First-principles data

Crystal; Space group; Method; Result
N4O8Zr7; #2; r²SCAN; "number of electrons in occupied 4d states per Zr atom 1.8; barycentre of the filled part of the Zr 4d band referenced to the valence band edge Ev -3.57 eV; number of electrons in occupied 2p states per O atom 4.9; barycentre of the filled part of the O 2p band referenced to the valence band edge Ev -3.50 eV; number of electrons in occupied 2p states per N atom 4.2; barycentre of the filled part of the N 2p band referenced to the valence band edge Ev -1.84 eV"
AlCo2Zr2; #127; r²SCAN; "number of electrons in occupied 4d states per Zr atom 3.2; centre of gravity of the occupied Zr 4d states with respect to the Fermi energy -2.19 eV; number of electrons in occupied 3d states per Co atom 7.8; centre of gravity of the occupied Co 3d states with respect to the Fermi energy -2.16 eV; number of electrons in occupied 3p states per Al atom 2.4; centre of gravity of the occupied Al 3p states with respect to the Fermi energy -2.54 eV"
Ni8Sc3Sn; #156; r²SCAN; "number of electrons in occupied 5p states per Sn atom 3.1; centre of gravity of the occupied Sn 5p states with respect to the Fermi energy -4.15 eV"
Cl2Re3Se4Tl; #2; r2SCAN+rVV10; "number of electrons in occupied 6s states per Tl atom 1.9; barycentre of the filled part of the Tl 6s band referenced to the valence band edge Ev -4.42 eV; number of electrons in occupied 6p states per Tl atom 0.8; number of electrons in occupied 5d states per Re atom 5.6; barycentre of the filled part of the Re 5d band referenced to the valence band edge Ev -2.95 eV; number of electrons in occupied 4p states per Se atom 4.3"